DFT results

Task: estimate the ωB97X-D3(BJ) result for gaseous SbI3 (name: antimony triiodide).
Answer: centre-to-ligand Sb–I distance 2.663 Å and I–Sb–I valence angle 98 deg

Q: What does ωB97X-D3(BJ) give for gaseous SbI⁺ (doublet, cation of: antimony monoiodide)?
A: The interatomic distance d(Sb-I) is 2.528 Å.